Calculated properties

[r²SCAN] orthorhombic ScNbO₄ in Cmc2₁: formation energy = -3.3 eV atom⁻¹
[r²SCAN+D4] monoclinic Bi₄InSbTe₉ in Cm, sheet, 1 layer (remark: doubtful: it includes the strain energy of another functional's geometry): formation energy = -0.2 eV atom⁻¹
[LAK] monoclinic InSe in C2/m, sheet, 1 layer (remark: doubtful: it includes the strain energy of another functional's geometry): formation energy = -0.6 eV atom⁻¹
[revPBE] rhombohedral GeSi₉ in R3m (remark: doubtful: it includes the strain energy of another functional's geometry): formation energy = 0.0 eV atom⁻¹